With DD-PBE0 on HSE06 geometries, we obtain for Pd on Zr's site in monoclinic ZrO2 (space group P21/c) (charge +1, spin 1/2, about C1 symmetry, nucleus: O with 3 Zr at 2.05 to 2.21 Å, 2.76 Å from the atom with the most spin) (remark: a lower, rearranged state exists) a ¹⁷O A_iso of -8.27 MHz, an anisotropic part b of the ¹⁷O hyperfine interaction (A∥ = a_iso + 2b) of -8.55 MHz and a Voronoi spin population of the atom of 0.049 electrons. Calculations on an interstitial O2 molecule in amorphous In-Ga-Zn oxide (In:Ga:Zn = 5:1:3) (at a site beside a void where it rests at charge 0 as a triplet O2 molecule, with O bonded to Zn at 2.18 Å, Zn at 2.28 Å, and O bonded to In at 2.60 Å) with r²SCAN (remark: a learned potential made the glass; not checked against measurements, and a related check on crystals missed; one site in one model) yield a (−/2−) charge transition level below the CBM of 0.08 eV. Calculations on substitutional Mg on the Al site neighboring a N monovacancy (Mg_Al–V_N) in AlN (aluminum nitride) (charge +1, spin 1/2, about Cs symmetry, nucleus: Al with 4 N at 1.87 to 1.92 Å, 2.98 Å from the atom with the most spin, mean of 2 alike) with PBEsol on HSE06 geometries yield a quadrupole coupling constant C_Q(²⁷Al) of -2.98 MHz and a Voronoi spin population of the atom of 0.003 electrons. With rev-vdW-DF2, we obtain for Nb(CH3)3Cl2(ads) → Nb(CH2)(CH3)2Cl2(ads) + H(ads) on Si-terminated NbSi2(10-12) at an H precoverage of 9.8 nm⁻² (1.53 nm² cell) (remark: this method missed its lab check on clean surfaces' barriers; the surface itself rearranges; the layer rearranges into a higher form than its reference, and a lower one may exist) a transition-state energy referenced to the vapour-phase reactant of -0.53 eV and a difference in gas-referenced transition-state energy between the covered and clean surfaces (covered − clean) of 0.70 eV. Calculations on the reaction AlH2* + F* + H2(g) → AlH3* + HF(g) at a top Al atom (originally bonded to 6 F) on α-AlF3(01-12) at its sixfold site (1.92 nm² cell) with ωB97M-V//r²SCAN+rVV10 (remark: not checked against measurements) yield a reaction energy of ligand uptake of 2.24 eV. Calculations on the reaction Hf(NH3)Br* → Hf(NH2)Br* + H* on Hf/N-terminated HfN(100) with optB88-vdW//rev-vdW-DF2 (remark: the same calculation in rev-vdW-DF2 missed its lab check; the barrier may be too low, as DFT didn't follow the whole path) yield an activation energy from the adsorbed reactant of 0.34 eV. With RPBE on r²SCAN geometries, we obtain for solute Re atoms in TaN (tantalum nitride) (space group P-62m) (rich limits set by the pure elements or spontaneous vacancies, ignoring other compounds) (remark: the same calculation in r2SCAN missed its lab check; may not be converged with the cell's size; this route is in doubt) a Ta-rich equilibrium activation enthalpy of diffusion via V_Ta, with its most stable site as the zero of energy of 5.33 eV and an equilibrium E_a for Ta-vacancy-assisted diffusion from the ground-state site, N-rich of 3.36 eV. Calculations on SiHCl3* → SiHCl2* + Cl* on the Si-terminated CoSi2(111) surface with 1.3 iPr-amd/nm² preadsorbed (1.49 nm² cell, iPr-amd: N,N'-diisopropylacetamidinate) with RPBE//rev-vdW-DF2 (remark: the clean surface's cell may differ in width; it binds differently on the clean surface) yield a difference in gas-referenced transition-state energy between the covered and clean surfaces (covered − clean) of 0.84 eV. Calculations on As on a lattice site neighboring an interstitial Cl atom (As_Si–Cl_i) in Si (silicon) (net spin 0 μB at charge +2 and 1 μB at charge +1) with HSE06 (remark: one charge is never the lowest (negative U); the pair isn't bound at some charges) yield a mass-weighted lattice relaxation ΔQ between the +2 and +1 charge states of 2.00 amu^½ Å and a maximum atomic displacement between charge states +2 and +1 of 0.29 Å. With TASK on r²SCAN geometries, we obtain for GaAlAs2 (P-4m2) with Si on 12.5% of the Ga sites (1.4×10²¹ cm⁻³) (ordered alloy, periodic array of neutral dopants, at the undoped r2SCAN lattice, no spin-orbit coupling) (remark: not checked against measurements) a n/N_D of 1. With r²SCAN, we obtain for an O atom (bonded to 2 In, 1 Ga and 1 Zn; 3.21 Å from the defect) at an O vacancy holding one H (charge +1; as H on metal; the missing O was bonded to 2 Ga and 1 Zn; nearest metals Zn at 1.6 Å, Ga at 1.7 Å, Ga at 3.1 Å, Ga at 3.1 Å and Ga at 3.3 Å) in amorphous indium gallium zinc oxide with an atomic ratio of In:Ga:Zn = 1:4:1 (remark: such values missed their lab check; a learned potential made the glass) a ¹⁷O C_Q of 1.77 MHz and a quadrupolar asymmetry parameter η_Q of 0.52. Calculations on the gas-phase dissociation SeH(NHtBu)⁺ → SeH⁺ + NHtBu with ωB97M-V//ωB97X-D3(BJ) (remark: not checked against measurements; the ion is at best metastable) yield a D(0 K) of 4.27 eV. With r²SCAN+rVV10, we obtain for the etch step (*O)3SiF + Cl2(g) → (*O)2SiClF + *OCl (Cl2 breaking the Si-O back bond) on amorphous SiO2 with 4.1 F per nm² (at a site where one Si atom starts bonded to F at 1.56, O at 1.61, O at 1.62, O at 1.63 Å, 1.45 nm² cell) (remark: one patch of a glass that a learned potential made; one site of one small amorphous model; the surface is metastable, as it has a lower form) a bond length of the newly formed Si–Cl bond in the product state of 2.00 Å and a bond length of the newly formed O–Cl bond in the product state of 1.69 Å. Calculations on the reaction In-O + NH3 → In-NH2 + H-O of one molecule with one In-O bond in amorphous In2O3 network (at one 2.15 Å bond picked for a low product, with the attacked In bonded to 6 O, and the leaving O to 4 In at angles of 95°, 103° and 124° to the bond) with PBE0-D3(BJ) on r²SCAN+rVV10 geometries (remark: barely checked against measurements; a learned potential made the glass; other bonds change too; probably about 0.2 eV too low, to judge by coupled cluster on molecules; the search is unsure in glasses with a metal; leaves out any barrier to the bond's final parting) yield a transition state energy E_TS (referenced to the free gas and pristine glass) of 1.50 eV and an E_a (from the molecule's lowest state next to the bond) of 0.83 eV. With r²SCAN+rVV10 on r²SCAN geometries, we obtain for one W interstitial in phosphorus-doped silica glass with one P per eight Si (Fermi level at mid-gap) (remark: not checked against measurements; the glass is a bond-switching model; no lower charge was tried) an equilibrium charge state of 0.00 e. Calculations on an O atom (neighbours Ga at 1.84 Å (which has 4 O), Zn at 1.93 Å (4 O), In at 2.21 Å (6 O); 3.0 Å from the defect) at an O vacancy (charge +2; the missing O was bonded to 1 Ga and 3 Zn; nearest metals Zn at 2.0 Å, Zn at 2.0 Å, Ga at 2.2 Å, Zn at 2.8 Å and Ga at 3.0 Å) in amorphous In-Ga-Zn oxide (In:Ga:Zn = 1:3:6) (1 eV broadening, energy scale calibrated to ZnO's measured peak) with r²SCAN with a full core hole (remark: such values missed their lab check; a learned potential made the glass; includes a lasting rearrangement of the glass) yield a photon energy at which the O K-edge absorption cross section first reaches 0.25 Mb of 531.67 eV, an O K-edge absorption centroid position in the 528–548 eV window of 538.57 eV, a position of the 1st of 3 absorption peaks at the O K edge of 533.3 eV, an E_peak (O K-edge XAS, 2nd of 3 peaks) of 537.3 eV and an O K-edge XAS peak energy E_peak (3rd of 3) of 544.7 eV. Calculations on a Zn atom (bonded to 5 O; to 4 O without the defect; 2.56 Å from the defect) at an O vacancy holding two H (charge +2; as one H on metal and a hydroxyl; the missing O was bonded to 4 Zn; nearest metals Zn at 1.9 Å, Zn at 2.0 Å, Zn at 2.4 Å, Zn at 2.7 Å and Zn at 3.5 Å) in gallium zinc oxide (amorphous, 1 Ga per 5 Zn) with HSE06 on r²SCAN geometries (remark: such values missed their lab check; a learned potential made the glass) yield a QCC C_Q for Zn-67 of -24.8 MHz. Calculations on an O atom (bonded to 2 Hf at 1.94 to 1.97 Å with an angle of 110°; 3.3 Å from the defect's centre; 1.3 Å into the amorphous HfO2 from the interface) at an O vacancy (charge 0; 4.2 Å into the amorphous HfO2 from the interface) in a stack of a-HfO2/1L-WSe2 heterostructure with HSE06 ΔSCF on HSE06+D3(BJ) geometries (remark: atoms' shifts narrowly missed their lab check; one small model of the interface) yield a core-level shift (CLS) of O 1s from its mean binding energy inside the pristine (defect-free) amorphous HfO2 of -1.39 eV. Calculations on an O atom (bonded to 1 Ga and 3 Zn; 3.34 Å from the defect) at an O vacancy holding two H (charge +2; as one H on metal and a hydroxyl; the missing O was bonded to 2 Ga and 1 Zn; nearest metals Ga at 1.5 Å, Zn at 2.4 Å, Ga at 2.5 Å, Zn at 3.1 Å and Zn at 3.3 Å) in amorphous Ga-Zn oxide (Ga:Zn = 1:1) with HSE06 on r²SCAN geometries (remark: such values missed their lab check; a learned potential made the glass) yield a ¹⁷O C_Q of -2.96 MHz. With r²SCAN+rVV10//rev-vdW-DF2, we obtain for loss of one Br atom from adsorbed SiHBr3 to the surface, forming SiHBr2* and Br*, on Si-terminated Mo5Si3(110) (remark: the same calculation in rev-vdW-DF2 missed its lab check) an activation energy from the adsorbed reactant of 0.42 eV and a transition-state energy referenced to the vapour-phase reactant of -0.11 eV. Calculations on rhombohedral (R3m) InGaZnO4 in which 4% of the Ga is replaced by Ge ([Ge] = 4.9×10²⁰ cm⁻³) (crystal with Ga and Zn in separate layers, periodic array of neutral dopants, at the undoped r2SCAN lattice, no spin-orbit coupling) with r²SCAN (remark: not checked against measurements) yield a height of the Fermi level above the conduction band bottom in the undoped crystal with the same free-electron density and a uniform neutralising background of 0.789 eV. With PBEsol on r²SCAN geometries, we obtain for Si substituting for Ta in amorphous Ta39Al14N47 (mean over sites) (remark: not checked against measurements; a learned potential made the glass; some hops don't start from their lowest state; only 2 sites gave a value; sites were chosen for an easy hop of the host's atom) an E_b(solute–V_Ta), neighbouring pair, positive for attraction of 0.17 eV and an excess activation energy of vacancy-mediated hopping over Ta's own (hop barrier difference less vacancy binding) of -0.61 eV. With r²SCAN molecular dynamics, we obtain for the recoil ejection of GaF from the surface of GaN(10-10) fully terminated with F on the top Ga atoms and H on the top N atoms, one per atom (kick along the outward normal to the group GaF as a whole, which has 3 Ga-N bonds to the surface and whose Ga lies 1.60 Å below the highest atom, 0.99 nm² cell at 0 K, one trajectory after a recoil of 11.17 eV) a change in potential energy ΔU at t = 155.8 fs of 8.30 eV. With r²SCAN+rVV10 on r²SCAN geometries, we obtain for an extra Ag atom in amorphous Al2O3 (charge -1, Fermi level at mid-gap, mean over cells' lowest sites) (remark: not checked against measurements; a learned potential made the glass; the glass settled further in some cells) a formation energy in the Ag-rich limit (bulk Ag reference) of 3.49 eV and a solution energy (atomic Ag reference) of 0.31 eV.